a-InGaZnO₄, In atom (neighbours O at 2.08, 2.19, 2.21, 2.22 and 2.42 Å; nearest metal Zn at 2.95 Å; 2.14 Å from the defect) with the most spin in its sphere at an O vacancy (charge +1; the missing O was bonded to 1 In and 3 Zn; nearest metals Zn at 1.9 Å, Zn at 2.1 Å, In at 2.1 Å, Zn at 2.5 Å and Ga at 3.3 Å)
functional: HSE06 on r2SCAN geometries
remark: a learned potential made the glass; it may ionize in a larger cell; this form is never the stable one in HSE06
site-projected s spin magnetisation (PAW sphere): 0.089 electrons
p-orbital spin population in the atom's PAW sphere: 0.043 electrons
nd↑ − nd↓ in the atom's PAW sphere: 0.007 electrons